Simulation summary

compound	space group	system	functional	remark	result
MgSnSi2O6	R3	free-standing 2D crystal, 1 monolayer	PBEsol+D3(BJ)	doubtful	ionization potential 4.60 eV
RuCuAl2	Fm-3m	(110) surface plane, thickness t = 10.5 Å	rev-vdW-DF2	-	work function 4.91 eV
NbCu2	P6/mmm	(11-20) surface plane, thickness t = 4.2 Å	r2SCAN	-	surface energy 2.18 J/m²
zinc blende magnesium sulfide	-	neutral S self-interstitial, 54-atom supercell, Mg-rich conditions	SOGGA11	doubtful: it includes the strain energy of another functional's geometry	formation energy 4.44 eV
Ta3Nb3AsP5	P1	neutral Nb-on-P antisite (site 2 of 5), 48-atom cell	PBEsol	-	calculated gap between filled and empty levels 0.000 eV
PbRuO3	P21/m	-	SCAN+rVV10	-	mean electron effective mass 2.87 electron masses
Pd5Zn4Al	P4/mmm	(110) surface plane, thickness t = 6.6 Å	HSE12s	doubtful: it includes the strain energy of another functional's geometry	surface energy 1.22 J/m²
MgHgSe2	Cm	-	HSE06	-	formation energy -0.86 eV per atom